Computed values

FeOCl-type ZrNBr was studied in r2SCAN+rVV10, where its computed band gap Eg equals 2.21 eV. Within HSE, Na2NiMn2O6 (C2/m) is found to have a computed band gap Eg of 3.04 eV. Within HSE, KRhO3 (#148) is found to have a computed band gap Eg of 1.55 eV. MgCd2Te3 (#9) was studied in HSE, where its computed band gap Eg equals 2.15 eV. ZnFeSnO4 (Imma) was studied in GW (G0W0 from HSE06), where its computed band gap Eg equals 1.38 eV. YBi2FeO6 (#146) was studied in HSE, where its computed band gap Eg equals 3.60 eV. Within GW (G0W0 from r2SCAN), BaZnB2O5 (#5) is found to have a computed band gap Eg of 6.55 eV. GdAu2(SO4)4 (#12) was studied in r²SCAN, where its computed band gap Eg equals 0.78 eV.